crystal; system; functional; remark; result
Ru(OH)F4(ads) → RuF4(ads) + OH(ads) on Ru(0001); -; harmonic transition-state theory on optB88-vdW//rev-vdW-DF2; the same calculation in rev-vdW-DF2 missed its lab check on barriers; "log10 of the forward rate constant in s⁻¹ (200 °C) 9.5; log10 of the forward rate constant in s⁻¹ (300 °C) 10.1; log10 of the forward rate constant in s⁻¹ (400 °C) 10.6; log10 of the backward rate constant in s⁻¹ (300 °C, per site at unit coverages) 7.1"
step from cyclo[C(O)CH2CHCHCHCHCHCH]* and O* (initial state) to cyclo[C(O)CHCHCHCHCHCHCH]* and OH* (final state) on the Cu(111) facet; -; harmonic transition-state theory on RPBE//rev-vdW-DF2; -; "log10 of the forward rate constant in s⁻¹ (200 °C, per site at unit coverages) 7.7; log10 of the forward rate constant in s⁻¹ (300 °C, per site at unit coverages) 8.6; log10 of the forward rate constant in s⁻¹ (400 °C, per site at unit coverages) 9.3; log10 of the backward rate constant in s⁻¹ (300 °C, per site at unit coverages) 5.6"
elementary step CH3CH* + O* → CH3C* + OH* on Mo(110); -; harmonic transition-state theory on optB88-vdW//rev-vdW-DF2; the same calculation in rev-vdW-DF2 missed its lab check on barriers; "log10 of the forward rate constant in s⁻¹ (200 °C, per site at unit coverages) 1.7; log10 of the forward rate constant in s⁻¹ (300 °C, per site at unit coverages) 3.7; log10 of the forward rate constant in s⁻¹ (400 °C, per site at unit coverages) 5.1; log10 of the backward rate constant in s⁻¹ (300 °C, per site at unit coverages) 6.1"
the reaction C2H2* → 2 CH* on Ir(211); -; harmonic transition-state theory on r2SCAN+rVV10//rev-vdW-DF2; the same calculation in rev-vdW-DF2 missed its lab check on barriers; "log10 of the forward rate constant in s⁻¹ (200 °C) 1.6; log10 of the forward rate constant in s⁻¹ (300 °C) 3.7; log10 of the forward rate constant in s⁻¹ (400 °C) 5.1; log10 of the backward rate constant in s⁻¹ (300 °C, per site at unit coverages) 1.3; log10 of the reaction probability per collision from the gas (300 °C) 0.0"
the reaction Rh(CH2CHCH2)(CO)2* + O* → Rh(CH2CHCH2)(CO)* + CO2* on Rh(111); -; harmonic transition-state theory on r2SCAN+rVV10//rev-vdW-DF2; "the same calculation in rev-vdW-DF2 missed its lab check on barriers; the path may rise further; only an estimate, as no saddle converged; the slab's lower magnetic state isn't used"; "log10 of the forward rate constant in s⁻¹ (200 °C, per site at unit coverages) -6.4; log10 of the forward rate constant in s⁻¹ (300 °C, per site at unit coverages) -3.0; log10 of the forward rate constant in s⁻¹ (400 °C, per site at unit coverages) -0.6; log10 of the backward rate constant in s⁻¹ (300 °C, per site at unit coverages) 3.6"
reaction Co(iPr-amd)2* → Co(CH3CH(CH2)NC(CH3)NCH(CH3)CH3)(iPr-amd)* + H* on Co(0001); iPr-amd: N,N'-diisopropylacetamidinate; harmonic transition-state theory on r2SCAN+rVV10//rev-vdW-DF2; "the same calculation in rev-vdW-DF2 missed its lab check on barriers; its magnetic state may differ from rev-vdW-DF2's; may be bound too weakly, as this method favours another spin"; "log10 of the forward rate constant in s⁻¹ (200 °C) -0.2; log10 of the forward rate constant in s⁻¹ (300 °C) 1.7; log10 of the forward rate constant in s⁻¹ (400 °C) 3.1; log10 of the backward rate constant in s⁻¹ (300 °C, per site at unit coverages) -2.9; log10 of the reaction probability per collision from the gas (300 °C) 0.0"
surface reaction cyclo[CH(SiI3)CHCHCHCH]* → (C5H5)* + SiI3* over the Ni/Si-terminated (111) plane of NiSi; -; harmonic transition-state theory on RPBE//rev-vdW-DF2; -; "log10 of the forward rate constant in s⁻¹ (200 °C) 6.1; log10 of the forward rate constant in s⁻¹ (300 °C) 7.4; log10 of the forward rate constant in s⁻¹ (400 °C) 8.3; log10 of the backward rate constant in s⁻¹ (300 °C, per site at unit coverages) 0.2; log10 of the reaction probability per collision from the gas (300 °C) -8.8"
elementary step WOCl2* + * → WCl2* + O* on W(110); -; harmonic transition-state theory on r2SCAN+rVV10//rev-vdW-DF2; "the same calculation in rev-vdW-DF2 missed its lab check on barriers; no saddle, as the path falls straight to the products"; "log10 of the forward rate constant in s⁻¹ (200 °C) 9.2; log10 of the forward rate constant in s⁻¹ (300 °C) 9.7; log10 of the forward rate constant in s⁻¹ (400 °C) 10.1; log10 of the backward rate constant in s⁻¹ (300 °C, per site at unit coverages) 1.8"
reaction Ti(CH2)* → Ti* + CH2* on Al-terminated Al3Ti(110); -; harmonic transition-state theory on r2SCAN+rVV10//rev-vdW-DF2; "the same calculation in rev-vdW-DF2 missed its lab check on barriers; the program warned about an electronic state"; "log10 of the forward rate constant in s⁻¹ (200 °C) 5.5; log10 of the forward rate constant in s⁻¹ (300 °C) 6.8; log10 of the forward rate constant in s⁻¹ (400 °C) 7.7; log10 of the backward rate constant in s⁻¹ (300 °C, per site at unit coverages) 11.4"
reaction Al(CH3CH(CH2)CH3)2(Cp)* → Al(CH3CH(CH2)CH3)2* + (Cp)* on Al-terminated θ-CuAl2(001); -; harmonic transition-state theory on optB88-vdW//rev-vdW-DF2; "the same calculation in rev-vdW-DF2 missed its lab check on barriers; an earlier saddle may be higher; no saddle was found on the path"; "log10 of the forward rate constant in s⁻¹ (200 °C) 13.0; log10 of the forward rate constant in s⁻¹ (300 °C) 13.1; log10 of the forward rate constant in s⁻¹ (400 °C) 13.1; log10 of the backward rate constant in s⁻¹ (300 °C, per site at unit coverages) 8.7; log10 of the reaction probability per collision from the gas (300 °C) 0.0"
dissociation of adsorbed Cp into adsorbed cyclo[CCHCHCHCH] and an adsorbed H atom on the Si-terminated NbSi2(10-12) surface; -; harmonic transition-state theory on rev-vdW-DF2; this method missed its lab check on barriers; "log10 of the forward rate constant in s⁻¹ (200 °C) 4.5; log10 of the forward rate constant in s⁻¹ (300 °C) 6.1; log10 of the forward rate constant in s⁻¹ (400 °C) 7.2"
the reaction cyclo[C(CH2CH3)(Si)CHCHCHCH]* → (EtCp)* + Si* on Si-terminated CoSi2(111); -; harmonic transition-state theory on rev-vdW-DF2; this method missed its lab check on barriers; "log10 of the forward rate constant in s⁻¹ (200 °C) 5.1; log10 of the forward rate constant in s⁻¹ (300 °C) 6.5; log10 of the forward rate constant in s⁻¹ (400 °C) 7.4; log10 of the backward rate constant in s⁻¹ (300 °C, per site at unit coverages) 6.8"
CH3C(C)CH(a) → CH3CCH(a) + C(a), NiAl(110), Al/Ni termination; -; harmonic transition-state theory on r2SCAN+rVV10//rev-vdW-DF2; the same calculation in rev-vdW-DF2 missed its lab check on barriers; "log10 of the forward rate constant in s⁻¹ (200 °C) 3.9; log10 of the forward rate constant in s⁻¹ (300 °C) 5.5; log10 of the forward rate constant in s⁻¹ (400 °C) 6.7; log10 of the backward rate constant in s⁻¹ (300 °C, per site at unit coverages) 3.9"
Al(CH3)2Cl2(a) → Al(CH3)2Cl(a) + Cl(a) on the Al-terminated (100) face of RuAl; -; harmonic transition-state theory on r2SCAN+rVV10//rev-vdW-DF2; the same calculation in rev-vdW-DF2 missed its lab check on barriers; "log10 of the forward rate constant in s⁻¹ (200 °C) 11.7; log10 of the forward rate constant in s⁻¹ (300 °C) 12.0; log10 of the forward rate constant in s⁻¹ (400 °C) 12.2; log10 of the backward rate constant in s⁻¹ (300 °C, per site at unit coverages) 10.5"
the reaction CNH2* → NH2* + C* on Ru/Si-terminated CsCl-type RuSi(110); -; harmonic transition-state theory on r2SCAN+rVV10//rev-vdW-DF2; "the same calculation in rev-vdW-DF2 missed its lab check on barriers; the surface itself rearranges"; "log10 of the forward rate constant in s⁻¹ (200 °C) -1.7; log10 of the forward rate constant in s⁻¹ (300 °C) 0.9; log10 of the forward rate constant in s⁻¹ (400 °C) 2.8"
CCCC(a) → CCC(a) + C(a), RhAl(110), Al/Rh termination; -; harmonic transition-state theory on RPBE//rev-vdW-DF2; -; "log10 of the forward rate constant in s⁻¹ (200 °C) -11.6; log10 of the forward rate constant in s⁻¹ (300 °C) -7.4; log10 of the forward rate constant in s⁻¹ (400 °C) -4.4; log10 of the backward rate constant in s⁻¹ (300 °C, per site at unit coverages) 7.2"
the reaction Ti(N(CH3)2)2(NH3)(Cp)* → Ti(N(CH3)2)2(NH2)(Cp)* + H* on N/Ti-terminated TiN(100); -; harmonic transition-state theory on r2SCAN+rVV10//rev-vdW-DF2; "the same calculation in rev-vdW-DF2 missed its lab check on barriers; the barrier may be too low, as DFT didn't follow the whole path"; "log10 of the forward rate constant in s⁻¹ (200 °C) 4.0; log10 of the forward rate constant in s⁻¹ (300 °C) 5.4; log10 of the forward rate constant in s⁻¹ (400 °C) 6.4; log10 of the backward rate constant in s⁻¹ (300 °C, per site at unit coverages) -0.7"
surface reaction Si3H8(ads) + Cl(ads) → SiH3SiH2SiH2(ads) + HCl(ads) on Si-terminated hexagonal MoSi2(10-11); -; harmonic transition-state theory on optB88-vdW//rev-vdW-DF2; "the same calculation in rev-vdW-DF2 missed its lab check on barriers; a lower path, on which other bonds change too, may exist"; "log10 of the forward rate constant in s⁻¹ (200 °C, per site at unit coverages) -6.2; log10 of the forward rate constant in s⁻¹ (300 °C, per site at unit coverages) -2.9; log10 of the forward rate constant in s⁻¹ (400 °C, per site at unit coverages) -0.6"
the reaction Co(iPr-amd)2* → Co(CH3CH(CH2)NC(CH3)NCH(CH3)CH3)(iPr-amd)* + H* on Al/Co-terminated CoAl(110); iPr-amd: N,N'-diisopropylacetamidinate; harmonic transition-state theory on r2SCAN+rVV10//rev-vdW-DF2; "the same calculation in rev-vdW-DF2 missed its lab check on barriers; the energy of spin polarization is rev-vdW-DF2's; the program warned about an electronic state; may be off by tenths of an eV, from the treatment of spin; may be bound too weakly, as this method favours another spin; may be too high, as its change with spin is borrowed; the slab's lower magnetic state isn't used"; "log10 of the forward rate constant in s⁻¹ (200 °C) 9.4; log10 of the forward rate constant in s⁻¹ (300 °C) 9.5; log10 of the forward rate constant in s⁻¹ (400 °C) 9.6"
AlH(CH3)F* fragmentation step giving AlHF* + CH3* on an IrAl(110) slab with an Al/Ir mixed termination; -; harmonic transition-state theory on rev-vdW-DF2; "this method missed its lab check on barriers; a bond is so stretched that an adsorbate may be little more than its pieces"; "log10 of the forward rate constant in s⁻¹ (200 °C) 2.6; log10 of the forward rate constant in s⁻¹ (300 °C) 4.3; log10 of the forward rate constant in s⁻¹ (400 °C) 5.5; log10 of the backward rate constant in s⁻¹ (300 °C, per site at unit coverages) 5.7"
the reaction SiCl2CH2CHCH2* → SiClCH2CHCH2* + Cl* on Si-terminated NiSi2(111); -; harmonic transition-state theory on optB88-vdW//rev-vdW-DF2; the same calculation in rev-vdW-DF2 missed its lab check on barriers; "log10 of the forward rate constant in s⁻¹ (200 °C) 4.8; log10 of the forward rate constant in s⁻¹ (300 °C) 6.1; log10 of the forward rate constant in s⁻¹ (400 °C) 7.1; log10 of the backward rate constant in s⁻¹ (300 °C, per site at unit coverages) 5.1"
AlH3I(a) → AlH2I(a) + H(a) on the Al-terminated (110) face of Al3Ta; -; harmonic transition-state theory on r2SCAN+rVV10//rev-vdW-DF2; the same calculation in rev-vdW-DF2 missed its lab check on barriers; "log10 of the forward rate constant in s⁻¹ (200 °C) 10.8; log10 of the forward rate constant in s⁻¹ (300 °C) 11.2; log10 of the forward rate constant in s⁻¹ (400 °C) 11.5; log10 of the backward rate constant in s⁻¹ (300 °C, per site at unit coverages) 12.6"
MoCl4(a) → MoCl3(a) + Cl(a) on the Si-terminated (110) face of Mo3Si; -; harmonic transition-state theory on optB88-vdW//rev-vdW-DF2; "the same calculation in rev-vdW-DF2 missed its lab check on barriers; it probably has a faster way to split"; "log10 of the forward rate constant in s⁻¹ (200 °C) 11.1; log10 of the forward rate constant in s⁻¹ (300 °C) 11.4; log10 of the forward rate constant in s⁻¹ (400 °C) 11.7; log10 of the backward rate constant in s⁻¹ (300 °C, per site at unit coverages) 7.2; log10 of the reaction probability per collision from the gas (300 °C) 0.0"
the reaction TiI4* → TiI3* + I* on Al-terminated γ-TiAl(110); -; harmonic transition-state theory on r2SCAN+rVV10//rev-vdW-DF2; "the same calculation in rev-vdW-DF2 missed its lab check on barriers; the energy of spin polarization is rev-vdW-DF2's; an adsorbed state has a lower form, perhaps behind a barrier; DFT didn't follow the whole path; the slab's lower magnetic state isn't used"; "log10 of the forward rate constant in s⁻¹ (200 °C) 10.7; log10 of the forward rate constant in s⁻¹ (300 °C) 10.9; log10 of the forward rate constant in s⁻¹ (400 °C) 11.1"
CH2NH_ads → CH2_ads + NH_ads on ScSi(010) (Sc/Si-term., c < a < b); -; harmonic transition-state theory on rev-vdW-DF2; "this method missed its lab check on barriers; the program warned about an electronic state"; "log10 of the forward rate constant in s⁻¹ (200 °C) -1.7; log10 of the forward rate constant in s⁻¹ (300 °C) 0.9; log10 of the forward rate constant in s⁻¹ (400 °C) 2.7; log10 of the backward rate constant in s⁻¹ (300 °C, per site at unit coverages) 0.5; log10 of the reaction probability per collision from the gas (300 °C) -0.7"